Computed values

tetragonal Ba$_{2}$CoMnO$_{6}$ in P4/mmm, #123 / PBEsol / lattice constant a 3.838 Å / lattice constant c 7.931 Å / density 6.885 g/cm³ / mean distance to the nearest neighbour 2.073 Å
Janus SSeSn in P3m1, #156 / PBEsol / theoretical smallest direct gap 1.127 eV